Simulation summary

wurtzite GaN with Zn on 16.7% of the cation sites and Nb on 8.33% of the cation sites (stress-free, one quasi-random Ga36Zn8Nb4N48 cell) was studied in r²SCAN+rVV10, where its Bader charge of Ga (average) equals 1.66 e, its Bader charge of Zn (average) equals 1.12 e, its Bader charge of Nb (average) equals 2.36 e and its Bader charge of N (average) equals -1.63 e.
Within r²SCAN+rVV10, halite-type GaN with antimony replacing 4.17% of the host cations (cell and ions relaxed to zero stress, single Ga46Sb2N48 SQS cell) (remark: an electronic state is unsure) is found to have a Bader charge of Ga (average) of 1.73 e, a Bader charge of Sb (average) of 1.98 e and a Bader charge of N (average) of -1.74 e.
Within r²SCAN+rVV10, Lu-doped layered hexagonal GaN (8.33% of cation sites, layers held flat) (cell and ions relaxed to zero stress, single Ga44Lu4N48 SQS cell) is found to have a Bader charge of Ga (average) of 1.69 e, a Bader charge of Lu (average) of 1.97 e and a Bader charge of N (average) of -1.72 e.
Ga,Sc-codoped m-Hf0.5Zr0.5O2 (P21/c), 6.25% Ga and 6.25% Sc per cation site, compensating V_O on 3.12% of O sites (cell and ions relaxed to zero stress, single Hf14Zr14Ga2Sc2O62 SQS cell) was studied in r²SCAN+rVV10, where its Bader charge of Ga (average) equals 2.01 e, its Bader charge of Hf (average) equals 2.71 e, its Bader charge of Zr (average) equals 2.68 e, its Bader charge of Sc (average) equals 2.10 e and its Bader charge of O (average) equals -1.35 e.
La-doped zinc-blende Ga0.75Sc0.25N (2.08% of cations replaced) (cell and ions relaxed to zero stress, single Ga35Sc12LaN48 SQS cell) was studied in r²SCAN+rVV10, where its Bader charge of Ga (average) equals 1.62 e, its Bader charge of Sc (average) equals 1.88 e, its Bader charge of La (average) equals 1.80 e and its Bader charge of N (average) equals -1.69 e.
Within r2SCAN meta-GGA, a random zinc-blende Ga0.667In0.333As alloy is found to have an average Bader charge on Ga of 0.77 e, an average Bader charge on In of 0.83 e and an average Bader charge on As of -0.79 e.
wurtzite GaN with Mg on 16.7% of the cation sites and Hf on 16.7% of the cation sites ((0001) film at +2% biaxial strain, one quasi-random Ga32Mg8Hf8N48 cell) was studied in r²SCAN+rVV10, where its Bader charge of Ga (average) equals 1.64 e, its Bader charge of Mg (average) equals 1.70 e, its Bader charge of Hf (average) equals 2.34 e and its Bader charge of N (average) equals -1.77 e.
Within r²SCAN+rVV10, rocksalt-structured GaN with 12.5% of its cation sites taken by Li and 12.5% by Nb (cell and ions relaxed to zero stress, single Ga36Li6Nb6N48 SQS cell) is found to have a Bader charge of Ga (average) of 1.74 e, a Bader charge of Nb (average) of 2.46 e, a Bader charge of Li (average) of 0.89 e and a Bader charge of N (average) of -1.72 e.
Within r²SCAN+rVV10, orthorhombic antipolar Hf0.5Zr0.5O2 (space group No. 61, Pbca) containing gallium on 6.25% of its cation sites and charge-balancing oxygen vacancies on 1.56% of its O sites (lattice-matched to the polar phase's (001) plane under +1% biaxial strain, own minimum-energy orientation, cation disorder from a single Hf15Zr15Ga2O63 SQS) is found to have a Bader charge of Ga (average) of 2.00 e, a Bader charge of Hf (average) of 2.73 e, a Bader charge of Zr (average) of 2.68 e and a Bader charge of O (average) of -1.35 e.
GaN in the flat-layer P6_3/mmc-type hexagonal structure (planarity imposed), with Zn on 25% and Nb on 12.5% of cation sites (cell and ions relaxed to zero stress, single Ga30Zn12Nb6N48 SQS cell) was studied in r²SCAN+rVV10, where its Bader charge of Ga (average) equals 1.69 e, its Bader charge of Nb (average) equals 2.38 e, its Bader charge of Zn (average) equals 1.13 e and its Bader charge of N (average) equals -1.64 e.
GaN in the flat-layer P6_3/mmc-type hexagonal structure (planarity imposed), with Zn on 33.3% and Nb on 16.7% of cation sites (cell and ions relaxed to zero stress, single Ga24Zn16Nb8N48 SQS cell) was studied in r²SCAN+rVV10, where its Bader charge of Ga (average) equals 1.69 e, its Bader charge of Nb (average) equals 2.39 e, its Bader charge of Zn (average) equals 1.13 e and its Bader charge of N (average) equals -1.62 e.
Within r²SCAN+rVV10, Ge-substituted GaN in the rocksalt structure (cation-site occupancy: 6.25% Ge, 2.08% compensating vacancies) (cell and ions relaxed to zero stress, single Ga44Ge3N48 SQS cell) is found to have a Bader charge of Ga (average) of 1.76 e, a Bader charge of Ge (average) of 2.14 e and a Bader charge of N (average) of -1.75 e.
Within r²SCAN+rVV10, polar o-ZrO2 co-doped on the cation sublattice with Ga (6.25%) and Ta (6.25%) (cell and ions relaxed to zero stress, single Zr28Ga2Ta2O64 SQS cell) is found to have a Bader charge of Ga (average) of 2.02 e, a Bader charge of Zr (average) of 2.69 e, a Bader charge of Ta (average) of 3.04 e and a Bader charge of O (average) of -1.33 e.
Within r²SCAN+rVV10, rocksalt-structured GaN with 25% of its cation sites taken by Ca and 25% by Zr (cell and ions relaxed to zero stress, single Ga24Ca12Zr12N48 SQS cell) is found to have a Bader charge of Ga (average) of 1.60 e, a Bader charge of Zr (average) of 2.36 e, a Bader charge of Ca (average) of 1.45 e and a Bader charge of N (average) of -1.75 e.
Within r²SCAN+rVV10, GaN in the flat-layer P6_3/mmc-type hexagonal structure (planarity imposed), with Zn on 4.17% and Hf on 4.17% of cation sites (cell and ions relaxed to zero stress, single Ga44Zn2Hf2N48 SQS cell) is found to have a Bader charge of Ga (average) of 1.70 e, a Bader charge of Zn (average) of 1.14 e, a Bader charge of Hf (average) of 2.38 e and a Bader charge of N (average) of -1.71 e.
Within r²SCAN+rVV10, halite-type GaN with boron replacing 2.08% of the host cations (cell and ions relaxed to zero stress, single Ga47BN48 SQS cell) is found to have a Bader charge of Ga (average) of 1.76 e, a Bader charge of B (average) of 2.26 e and a Bader charge of N (average) of -1.77 e.